{"compound": "Ru at the Σ7 (321)[-111] symmetric tilt grain boundary in bcc Mo", "system": "1.08 solute atoms per nm²", "method": "RPBE", "remark": "the same calculation in r2SCAN missed its lab check", "most negative segregation energy among the sites, from the most stable site in bulk Mo (negative = attractive) [eV]": -0.90}